Computed values

r2SCAN gives MgRhP (magnesium rhodium phosphide) in Pnma, #62 an atomic volume of 15 A^3/atom.

r2SCAN predicts that NaSr$_2$Ir$_6$B$_6$ (sodium strontium iridium boride) in Fddd, #70 has an enthalpy of formation of -0.6 eV/atom.

r2SCAN gives TaW3TcO15 in P21 a net magnetization of 0.0 μ_B/atom.

HSE06 gives SrB$_2$O$_3$F$_2$ in P2$_1$/c, #14 a calculated minimum direct band gap of 9.67 eV and a calculated band gap including spin-orbit coupling of 9.12 eV.